Calculated properties

We ran PBEsol on orthorhombic NiGe (-2% biaxial strain in the (001) plane) and found that its largest Ge–ligand distance in the first coordination shell is 2.496 angstrom and its strain component in the direction normal to (001) is 2.708 %.

When orthorhombic ordered Ge0.25Si0.75 (space group Pmn2_1, no. 31) (-0.75% biaxial strain in the (001) plane) is calculated with PBEsol, the largest Ge–ligand distance in the first coordination shell is 2.395 angstrom and the strain component in the direction normal to (001) is 0.590 %.

We ran PBE+D3(BJ) on monoclinic Sn2GeSe6 (space group C2/m, no. 12) (-2.4% biaxial strain in the (001) plane) and found that its largest Ge–ligand distance in the first coordination shell is 2.609 angstrom and its strain component in the direction normal to (001) is 1.897 %.

When monoclinic ordered Ge0.5Si2.5N4 (space group Pm, no. 6) (-2.4% biaxial strain in the (001) plane) is calculated with PBE, the largest Ge–ligand distance in the first coordination shell is 1.832 angstrom and the strain component in the direction normal to (001) is 1.724 %.

We ran PBE on monoclinic Ni3PdGe2Si2 (space group Pm, no. 6) (-2% biaxial strain in the (001) plane) and found that its largest Ge–ligand distance in the first coordination shell is 2.723 angstrom and its strain component in the direction normal to (001) is 2.479 %.

We ran r2SCAN on monoclinic ordered Sn0.4Ge0.6S0.2Se0.8 (space group Cm, no. 8) (-0.5% biaxial strain in the (001) plane) and found that its largest Ge–ligand distance in the first coordination shell is 3.419 angstrom and its strain component in the direction normal to (001) is 0.451 %.

We ran r2SCAN on monoclinic ordered Cs0.5K0.5GeBr3 (space group Pm, no. 6) (-1% uniaxial strain along [100]) and found that its largest Ge–ligand distance in the first coordination shell is 2.501 angstrom and its average lateral strain is 0.331 %.

When orthorhombic ordered TiSi0.5Ge0.5 (space group Pmma, no. 51) (-1% biaxial strain in the (010) plane) is calculated with r2SCAN, the largest Ge–ligand distance in the first coordination shell is 2.598 angstrom and the strain component in the direction normal to (010) is 1.381 %.